Formula	System	Theory	Remark	Result
interface between Nb (110) and CaF2 (110)	-	r2SCAN+rVV10 with HSE06 band edges	-	n-type Schottky barrier 2.92 eV
Se on the shared Ge/Si sublattice at the interface of Ti5Si3(0001) with Si0.5Ge0.5(111)	1.88×10¹⁴ cm⁻²	DFT (r2SCAN)	another sort of site lies lower; a lone dopant may differ; an idealized interface; this method failed its lab check	Schottky barrier height for electrons, φ_Bn 0.45 eV; hole barrier height 0.15 eV
hexagonal CaAgP (10-10) with a tetragonal MnPt (110) overlayer	-	r2SCAN+rVV10 with HSE06 band edges	this method failed a lab check: a barrier's change between two metals on one substrate	n-type Schottky barrier -0.19 eV; p-type Schottky barrier 0.33 eV
interface between CuZn (110) and Sr-terminated SrZrO3 (101)	-	r2SCAN+rVV10 with HSE06 band edges	-	n-type Schottky barrier 1.90 eV